[PBE0-D3(BJ)] gas-phase reaction ZnMe2 + H2S → ZnMe(SH) + CH4 (remark: not checked against measurements; the barrier from the reactants' complex may be much higher): activation enthalpy at 298 K (one step, from separated reactants) = 62.5 kJ/mol, activation entropy at 298 K and 1 bar (one step, from separated reactants) = -127 J/(mol K)
[HSE06 (partly with r²SCAN force constants) + T-matrix and Boltzmann transport] beta-Si3N4, nitrogen vacancies, 6h N site, charge +1, no free-carrier scattering, 1e20 defects/cm³, 300 K, relaxation-time approximation (remark: the same calculation in r2SCAN missed its lab check on dopants that give free carriers; the defect's scattering is probably a little low; this method makes the pure crystal's conductivity far too high; a lower structure may have been missed; this charge state may not be the stable one): phonon frequency (below which 50% of the heat is carried) = 4.2 THz, phonon mean free path (below which 50% of the heat is carried) = 130 nm
[r²SCAN+rVV10//rev-vdW-DF2] SiClF2* → SiClF* + F* on the Si-terminated (10-11) surface of hexagonal MoSi2 (remark: the same calculation in rev-vdW-DF2 missed its lab check): activation barrier from the adsorbed reactant = 0.02 eV
[r²SCAN+rVV10] polar orthorhombic (Pca21) ZrO2 with Ba on 6.25% of the cation sites and compensating vacancies on 3.12% of the O sites, (111) film at -2% biaxial strain, one quasi-random Zr30Ba2O62 cell, single domain, axis 1 the long one and 3 along the polarization as counted from fluorite (remark: not checked against measurements): elastic constant C11 = 367 GPa, elastic constant C22 = 299 GPa, elastic constant C33 = 297 GPa, elastic constant C23 = 87 GPa, elastic constant C13 = 106 GPa, elastic constant C12 = 137 GPa
[LAK ΔSCF on r²SCAN geometries] amorphous InGaZnO4 of low density (5.53 g/cm³), O atom (neighbours Ga at 1.83 Å (which has 4 O), Zn at 1.93 Å (4 O), Zn at 1.94 Å (4 O); 2.43 Å from the defect) at interstitial H (charge -1; as H on metal; nearest metals Ga at 1.6 Å, In at 2.5 Å, In at 2.5 Å, Zn at 2.6 Å and Ga at 2.6 Å) (remark: not checked against measurements; a learned potential made the glass; usually not the lowest form at this charge; without the cell's charged background, about 0.2 eV higher per unit of positive charge): core-level O 1s binding-energy shift (relative to its element's mean in the defect-free film) = -0.64 eV
[PBE0-D3(BJ)//ωB97X-D3(BJ)] gas-phase dissociation SiH3(iPr) → SiH2(iPr) + H (remark: not checked against measurements): bond dissociation energy at 0 K = 3.72 eV
[LC-ωPBE-D3(BJ)/SMD//B3LYP-D4] scission of the Si-N bond of SiF3-NHSiH3 (a Si3N4 model cluster) by H2PO4⁻ in aqueous solution, 3 further explicit waters, etchant at 1 mol/L, associative path (remark: this method missed its lab check): Gibbs energy of the third intermediate relative to the separated reactants (adduct, 25 °C) = -54.9 kJ/mol, Gibbs energy of the fourth transition state relative to the separated reactants (Si-N breaks, 25 °C) = -13.6 kJ/mol, Gibbs energy of the product complex relative to the separated reactants (25 °C) = -54.7 kJ/mol
[transition-state theory on optB88-vdW//r²SCAN+rVV10] a-Ta2O5 slab with 4.7 surface OH per nm², reaction Ru(tmm)(CO)3 → Ru(tmm)(CO)2* + CO (Ru(tmm)(CO)3 = tricarbonyl(trimethylenemethane)ruthenium) at a full inhibitor layer of (dimethylamino)trimethylsilane (bound by SiMe3(NMe2) + H* → SiC3H9* + C2H7N; 3.9 per nm²), less one molecule per cell,, 1.27 nm² cell, gas at 10 Pa (remark: not checked against measurements; one patch of a glass that a learned potential made; the slab has a lower form; with estimated vibrations): log10 of the net rate per site in s⁻¹, ignoring competing reactions (150 °C) = -17.5, log10 of the net rate per site in s⁻¹, ignoring competing reactions (250 °C) = -14.4, log10 of the net rate per site in s⁻¹, ignoring competing reactions (350 °C) = -12.2
[HSE06] diamond cubic Si in Fd-3m, Te on Si's site next to a vacancy of Si, charge +1, spin 1/2, about Cs symmetry, nucleus: Si with 4 Si at 2.35 to 2.36 Å, 5.9 Å from the atom with the most spin (remark: the isotropic part lacks core polarization): principal ²⁹Si hyperfine value (smallest in size) = -8.28 MHz, principal ²⁹Si hyperfine value (middle in size) = -8.63 MHz, principal ²⁹Si hyperfine value (largest in size) = -14.1 MHz
[CCSD(T) with measured sublimation enthalpies] reaction RhCp(CO)2(g) + 5 NH3(g) → Rh(s) + 5 HCN(g) + 2 CO(g) + 15/2 H2(g): reaction enthalpy at 298 K = 8.52 eV
[HSE06] O vacancy near the SiO2/Si3N4 interface, 2.7 Å into the amorphous SiO2 from interface 1, at a site bonded to 2 Si (remark: one site in one model; this method missed its lab check): transition level above valence band of amorphous Si3N4 (+2/+1) = 0.81 eV, transition level below conduction band of amorphous Si3N4 (+2/+1) = 3.63 eV, transition level above valence band of amorphous SiO2 (+2/+1) = 3.22 eV, transition level below conduction band of amorphous SiO2 (+2/+1) = 4.25 eV, transition level above valence band of amorphous Si3N4 (+1/0) = 1.11 eV, transition level below conduction band of amorphous Si3N4 (+1/0) = 3.33 eV
[r²SCAN+rVV10] single Mg atom on suspended single-layer InSe with one V_Se in the top face, where it lands from above: Bader charge of Mg = 1.51 e, Hirshfeld moment of Mg = 0.00 μB, net spin moment = 0 μB, shortest Mg-Se distance = 2.46 Å, shortest Mg-In distance = 2.83 Å